Calculated properties

Pt4CuAgGa2 [Cmmm] | DFT (r2SCAN) (remark: doubtful: the cell and its end members may not have kept one structure) | mixing enthalpy with respect to I4/mmm Pt2CuGa and I4/mmm Pt2AgGa: 11.06 meV atom⁻¹